Calculated properties

At the RPBE//r2SCAN+rVV10 level, a rearranged form of bare monoclinic HfO2(001), after replacing 11.4 O per nm² by S (1.05 nm² cell) (remark: a rebuilt layer, which a real surface needn't reach) shows a vacuum potential energy step change from the unmodified surface, relative to the deep-slab potential of 0.42 eV.
At the r2SCAN-D4/SMD//B3LYP-D4 level, the aqueous cleavage of the Si-O bond of Si(CH3)(OH)2-OSiH3 (a cluster model of a low-k organosilicate) by HF with acetic acid (reactants plus 3 explicit H2O, preformed etchant complex conc. 1 M, associative mechanism) (remark: this method missed its lab check) shows a Gibbs energy change ΔG for forming the prereaction complex from the separated reactants at 25 °C of 9.3 kJ/mol, a ΔG of TS1 for Si-F bond formation at 25 °C with respect to the separate reactants of 50.1 kJ/mol, a ΔG of the first intermediate (adduct) vs. separated reactants at 25 °C of 42.4 kJ/mol, a relative free energy at 25 °C of the adduct formed as the second intermediate, with the sum of the isolated reactants set to zero of 27.6 kJ/mol, a free energy of TS3 with respect to the isolated reactants at 25 °C for Si–O bond cleavage with 2 hydrogen transfers of 45.7 kJ/mol and a free energy of the product complex with respect to the isolated reactants at 25 °C of 3.4 kJ/mol.
At the r2SCAN-D4//ωB97X-D3(BJ) level, the gas-phase dissociative ionization e⁻ + Zr(NEtMe)3 → Zr(NEtMe)2⁺ (rearranged) + NEtMe + 2 e⁻ (remark: not checked against measurements) shows a minimum energy thermochemically required for the reaction at 0 K of 8.66 eV.
At the r2SCAN level, a nearest-neighbor V_Ir–In_Ir pair in face-centered cubic Ir (at the global minimum of its migration energy profile) (remark: the same calculation in PBEsol missed its lab check) shows an algebraically smallest eigenvalue of Pij, the elastic dipole tensor (positive if the crystal expands) of -4.6 eV, an intermediate eigenvalue of the elastic dipole tensor (positive for lattice expansion) of -0.4 eV and a largest eigenvalue of the defect force-dipole tensor (positive when the defect expands the lattice) of 1.5 eV.
At the ωB97M-V/SMD//B3LYP-D4 level, the second transition state in the aqueous cleavage of the Ge-O bond of Ge(OH)3-OSi(OH)3 (a cluster model of SiGe's oxide) by OH⁻ (3 further explicit waters, etchant at 1 mol/L, associative path; at this point: Ge-O breaks) shows a WBI of the Ge–O bond to the leaving group of 0.16, an intrinsic atomic orbital (IAO) charge on the Ge center of 1.74 e and an IAO partial charge of the leaving oxygen atom of -1.06 e.
According to rev-vdW-DF2, Al(CH3)ClI(ads) → AlClI(ads) + CH3(ads) on Al-terminated theta-CuAl2(001) (remark: this method puts whole depositions too far uphill) has a surface reaction energy ΔE, each adsorbate in its own cell of 0.23 eV.
According to PBEsol ΔSCF on r2SCAN+rVV10 geometries, an N atom (bonded to 2 C and Sn; N-C 1.45 Å, N-Sn 2.04 Å) of intact adsorbed Sn(NMe2)4 on bare Si(100), with buckled dimers (p(2×2)) (coverage 0.85 per nm²) (remark: not checked against measurements; at best metastable, as a reacted form is lower) has a N 1s core-electron binding energy shift (ΔCEBE) relative to N attached to 2 C and one Sn in gaseous Sn(N(CH3)2)4 of -0.20 eV.
At the PBEsol on HSE06 geometries level, a V_N center in wurtzite GaN (charge 0, spin 1/2, about Cs symmetry, nucleus: N with 4 Ga at 1.94 to 1.95 Å, 1.95 Å from the atom with the most spin) shows an isotropic ¹⁴N hfcc of 28.7 MHz, a dipolar hyperfine coupling T of ¹⁴N (A∥ = A_iso + 2T) of 2.51 MHz, a CQ(¹⁴N) of 0.24 MHz and a net unpaired spin inside the atomic Voronoi polyhedron of 0.061 electrons.